Compound & Symmetry & Theory & Cell volume per atom [Å³/atom] \\
\hline
CdGa16Mg7Se16Te16 & C2 & HSEsol & 28 \\
As3Sc4Se & Cmmm & r²SCAN & 20 \\
GaIr2O6 & P321 & r²SCAN & 10 \\
La2NF & R-3m & r²SCAN & 18 \\
Mn3Ni12Ta & P4/mmm & r²SCAN & 11 \\
Pt2RbS3 & R-3m & HSE & 25 \\
CuGe24P6RuSi32 & P1 & r²SCAN & 21 \\
antiperovskite CInLa3 & - & r2SCAN+rVV10 & 29 \\